DFT results

With r2SCAN meta-GGA, we obtain for TaMo2 (No. 139) (remark: metallic, and in good metals electrons carry most of the heat) a bulk over shear modulus of 2.19, a longitudinal sound speed of 5.68 km/s, a transverse sound speed of 3.03 km/s, a mean sound speed of 3.38 km/s, a Debye temperature of 397 K and a minimum lattice thermal conductivity of 1.0 W/(m K). With r2SCAN+rVV10, we obtain for YSbS3 (No. 11) a bulk over shear modulus of 1.92, a longitudinal sound speed of 4.88 km/s, a transverse sound speed of 2.71 km/s, a mean sound speed of 3.02 km/s, a Debye temperature of 316 K and a minimum lattice thermal conductivity of 0.71 W/(m K). Calculations on V14MoRu (No. 123) with r2SCAN meta-GGA (remark: metallic, and in good metals electrons carry most of the heat) yield a bulk over shear modulus of 4.14, a longitudinal sound speed of 6.00 km/s, a transverse sound speed of 2.56 km/s, a mean sound speed of 2.90 km/s, a Debye temperature of 363 K and a minimum lattice thermal conductivity of 1.1 W/(m K). Calculations on Ag6AlSn (P4/mmm) with r2SCAN meta-GGA (remark: metallic, and in good metals electrons carry most of the heat) yield a bulk over shear modulus of 3.83, a longitudinal sound speed of 3.75 km/s, a transverse sound speed of 1.65 km/s, a mean sound speed of 1.86 km/s, a Debye temperature of 213 K and a minimum lattice thermal conductivity of 0.58 W/(m K). Calculations on Mg2Ag5Al3 (No. 12) with r2SCAN meta-GGA (remark: metallic, and in good metals electrons carry most of the heat) yield a bulk over shear modulus of 2.77, a longitudinal sound speed of 4.49 km/s, a transverse sound speed of 2.21 km/s, a mean sound speed of 2.49 km/s, a Debye temperature of 283 K and a minimum lattice thermal conductivity of 0.72 W/(m K). Calculations on ScGaO3 (No. 194) with r2SCAN meta-GGA yield a bulk over shear modulus of 2.19, a longitudinal sound speed of 8.16 km/s, a transverse sound speed of 4.35 km/s, a mean sound speed of 4.86 km/s, a Debye temperature of 650 K and a minimum lattice thermal conductivity of 1.9 W/(m K). With r2SCAN meta-GGA, we obtain for Mn2Rh6B (No. 225) (remark: metallic, and in good metals electrons carry most of the heat) a bulk over shear modulus of 2.28, a longitudinal sound speed of 5.78 km/s, a transverse sound speed of 3.04 km/s, a mean sound speed of 3.40 km/s, a Debye temperature of 427 K and a minimum lattice thermal conductivity of 1.2 W/(m K). Calculations on KBiP2S7 (No. 14) with r2SCAN+rVV10 yield a bulk over shear modulus of 2.02, a longitudinal sound speed of 3.53 km/s, a transverse sound speed of 1.93 km/s, a mean sound speed of 2.15 km/s, a Debye temperature of 221 K and a minimum lattice thermal conductivity of 0.49 W/(m K).